Formula  System  Functional  Remark  Kinetic energy of the substrate at t = 1.3 fs [eV]  Kinetic energy of the substrate at t = 8.9 fs [eV]  Kinetic energy of the substrate at t = 16.7 fs [eV]  Kinetic energy of the substrate at t = 25.7 fs [eV]  Kinetic energy of the substrate at t = 27.9 fs [eV]  Kinetic energy of the substrate at t = 55.3 fs [eV]
(2×1)-O phase on Mo(110), with half a monolayer of O in threefold hollow sites  one impact of a neutral 15 eV Ar atom, θ = 0°, impact point 0.1 Å from the topmost atom, O, trajectory 0.10 Å from O sitting 1.1 Å above the top and 1.65 Å from top-level Mo, T = 0 K, depth measured downward from the host's top atom, negative above it  r2SCAN molecular dynamics  one trajectory, not a mean  0.00  0.00  0.08  2.42  3.67  9.49